Calculated properties

Ag2HfF6 (space group C2/c) | r2SCAN | formation energy: -2.8 eV/atom
Gd₂Cu₂O₂TeSe (space group P4mm) | r2SCAN | formation energy: -2.1 eV/atom
Ba8Bi10O27 (space group R-3) | r2SCAN | formation energy: -1.8 eV/atom
Sr₃NiIr₂O₉ (space group P3̄m1) | r²SCAN+U | formation energy: -2.0 eV/atom